First-principles data

Crystal	Space group	Method	Computed band gap [eV]
MgBeO2	I-42d	HSE06	6.5